Computed values

Task: estimate the GGA-PBEsol result for AlB2P2As (Imm2).
Answer: shear modulus (VRH average) 78.88 GPa, E_VRH 194.8 GPa, ν_VRH 0.235, estimated Vickers hardness (empirical correlation) 11.91 GPa, longitudinal sound velocity v_l (polycrystalline) 8.124 km s⁻¹ and transverse elastic wave velocity in the polycrystal 4.784 km s⁻¹

Task: estimate the PET-MAD-S 1.6 (machine-learned potential) result for Ga3InAsSb3 (Pm).
Answer: shear modulus (VRH average) 27.59 GPa, E_VRH 69.70 GPa, highest phonon frequency at q = 0 for the cell used in the calculation 224.4 cm^-1, ν_VRH 0.263, estimated Vickers hardness (empirical correlation) 4.166 GPa and longitudinal sound velocity v_l (polycrystalline) 3.951 km s⁻¹

Task: estimate the MACE-MPA-0 (machine-learned potential) result for Ag4CaBaSi4 (Cmmm).
Answer: shear modulus (VRH average) 32.08 GPa, E_VRH 83.37 GPa, ν_VRH 0.299, longitudinal sound velocity v_l (polycrystalline) 4.440 km s⁻¹, transverse elastic wave velocity in the polycrystal 2.376 km s⁻¹ and elastic Debye temperature θ_D 286.0 K

Task: estimate the PET-OMat-S (machine-learned potential) result for Al2CuNi3 (P3m1).
Answer: shear modulus (VRH average) 54.22 GPa, E_VRH 144.2 GPa, C11 199.5 GPa, C12 106.8 GPa, C13 99.34 GPa and C33 263.6 GPa

Task: estimate the PET-OMat-S (machine-learned potential) result for LiAu3La4 (P4/mmm).
Answer: shear modulus (VRH average) 15.81 GPa, E_VRH 42.31 GPa, C11 76.54 GPa, C12 34.15 GPa, C13 32.50 GPa and C33 50.37 GPa

Task: estimate the GGA-PBEsol result for NaAsS2 (Pm).
Answer: shear modulus (VRH average) 12.91 GPa, E_VRH 33.41 GPa, ν_VRH 0.294, longitudinal sound velocity v_l (polycrystalline) 3.776 km s⁻¹ and transverse elastic wave velocity in the polycrystal 2.041 km s⁻¹

Task: estimate the rigid-ion Morse (force field) result for Co2MgSr3O6 (C2) (remark: not the ground state).
Answer: shear modulus (VRH average) 22.39 GPa, E_VRH 61.31 GPa, highest phonon frequency at q = 0 for the cell used in the calculation 659.0 cm^-1, ΔE_mix vs. P3121 SrMgO2 and P3121 SrCoO2 0.005 meV per atom, ν_VRH 0.369 and longitudinal sound velocity v_l (polycrystalline) 4.941 km s⁻¹

Q: What does GGA-PBEsol give for MoCd3N4 (Pmn21)?
A: The shear modulus (VRH average) is 36.70 GPa, the E_VRH is 100.4 GPa, the ν_VRH is 0.368, the longitudinal sound velocity v_l (polycrystalline) is 5.087 km s⁻¹ and the transverse elastic wave velocity in the polycrystal is 2.324 km s⁻¹.

Task: estimate the rigid-ion Morse (force field) result for ZnSiO3 (R3c).
Answer: shear modulus (VRH average) 75.08 GPa, E_VRH 199.0 GPa, C11 406.6 GPa, C12 166.8 GPa, C13 73.55 GPa and C33 309.6 GPa

Task: estimate the PET-MAD-S 1.6+D3(BJ) (machine-learned potential) result for RbAsTe2 (R3m).
Answer: shear modulus (VRH average) 17.12 GPa, E_VRH 43.61 GPa, C11 50.70 GPa, C12 21.56 GPa, C13 21.52 GPa and C33 58.91 GPa

Task: estimate the PET-MAD-S 1.6 (machine-learned potential) result for AlInSi2 (P4/mmm).
Answer: shear modulus (VRH average) 12.56 GPa, E_VRH 35.07 GPa, C11 80.31 GPa, C12 67.24 GPa, C13 39.65 GPa and C33 65.46 GPa

Task: estimate the PET-OMat-S+D3(BJ) (machine-learned potential) result for Zn2SnBe2S5 (Imm2) (remark: doubtful: the cell is unstable against strain in DFT).
Answer: shear modulus (VRH average) 28.78 GPa, E_VRH 74.13 GPa, ν_VRH 0.288, longitudinal sound velocity v_l (polycrystalline) 5.021 km s⁻¹, transverse elastic wave velocity in the polycrystal 2.740 km s⁻¹ and elastic Debye temperature θ_D 343.8 K

Q: What does LDA give for PbGe2SeTe2 (P3m1)?
A: The shear modulus (VRH average) is 29.82 GPa, the E_VRH is 73.10 GPa, the C11 is 101.7 GPa, the C12 is 22.15 GPa and the C13 is 28.18 GPa.

Task: estimate the PET-OMat-S (machine-learned potential) result for Al3GaIn2As4Sb2 (Cm).
Answer: shear modulus (VRH average) 27.58 GPa, E_VRH 70.16 GPa, highest phonon frequency at q = 0 for the cell used in the calculation 334.0 cm^-1, ΔE_mix vs. Cm In3Al3As4Sb2 and Cm Ga3Al3As4Sb2 18.53 meV per atom, ν_VRH 0.272 and estimated Vickers hardness (empirical correlation) 4.164 GPa

Task: estimate the EAM (force field) result for Fe7Pt (Im-3m).
Answer: shear modulus (VRH average) 87.79 GPa, E_VRH 230.6 GPa, C11 272.8 GPa, C12 172.7 GPa, C44 127.9 GPa and ν_VRH 0.314

Q: What does SevenNet-0+D3(BJ) (machine-learned potential) give for Ta2YLaO8 (P2)?
A: The shear modulus (VRH average) is 59.26 GPa, the E_VRH is 154.7 GPa, the ν_VRH is 0.305, the longitudinal sound velocity v_l (polycrystalline) is 5.289 km s⁻¹, the transverse elastic wave velocity in the polycrystal is 2.800 km s⁻¹ and the elastic Debye temperature θ_D is 394.9 K.